[DFT (LDA)] Ba₂K₂AsP (P-4m2, tetragonal) (remark: doubtful: it includes the strain energy of another functional's geometry): energy of mixing from KBaP and KBaAs in the F-43m structure = 1.309 meV/atom